Formula & Case & Theory & Result \\
\hline
the gas-phase ligand exchange Ir(acac)(cod) + Al(CH3)2Cl → Ir(cod)Cl + Al(acac)(CH3)2 & acac: acetylacetonate, cod: 1,5-cyclooctadiene & ωB97X-D3(BJ) & S(TS) − ΣS(isolated starting reactants) at 298 K and 1 bar for step 2 of 2 on the singlet path -209.1 J/(mol K); zero-point energy contribution to the transition-state enthalpy relative to the separated reactants (singlet pathway, step 2 of 2) 5.3 kJ/mol \\
gas-phase ligand exchange MoCp2Cl2 + SiH3N(CH3)2 → Mo(N(CH3)2)Cp2Cl + SiH3Cl & - & ωB97X-D3(BJ) & S(TS) − ΣS(isolated starting reactants) at 298 K and 1 bar for step 1 of 2 on the singlet path -215.1 J/(mol K); zero-point energy contribution to the transition-state enthalpy relative to the separated reactants (singlet pathway, step 1 of 2) 6.5 kJ/mol \\